DFT results

[HSE06-D3(BJ)//r²SCAN+rVV10] H/3C-SiC(001)-2×1, reaction Cl(g) + H* → HCl(g) (abstraction by a radical) at a surface Si atom, 1.52 nm² cell (remark: not checked against measurements; an electron probably moves on adsorption; the surface has already gained unpaired spins): adsorption energy before reaction, E(adsorbed) − E(separated) = -1.29 eV
[HSE06 on r²SCAN+rVV10 geometries] bilayer of H-MoSeTe (Se-Mo-Te from the bottom) on H-MoSeTe (Te-Mo-Se from the bottom) in AbA BcB stacking, sites lettered from the bottom, anions in capitals (remark: not checked against measurements): calculated bandgap energy = 1.10 eV
[r²SCAN+rVV10] shorted metal-ferroelectric-metal structure of Pca2_1 Hf₀.₅Zr₀.₅O₂(001) with Ti-terminated TiN(111) as top and bottom electrodes, 8 cation planes thick, ordered alloy, rock-salt TiN strained to fit the film, abrupt single-domain model, polarization counted from cubic fluorite, with La in place of all the outermost cations and 1/2 O removed for each outermost cation at its top interface, polarized toward the top interface (remark: not checked against measurements): ratio of the out-of-plane polarization in the middle of the film to that of the bulk = 99 %
[ωB97M-V/SMD//B3LYP-D4 with 12 explicit outer waters] aqueous half-reaction [SbF4(OH)2]⁻ + 2 H⁺ + 2 e⁻ ⇌ [SbF4(H2O)]⁻ + H2O (remark: the method's mean absolute error on like measurements is 0.19 V): standard electrode potential vs SHE = 0.60 V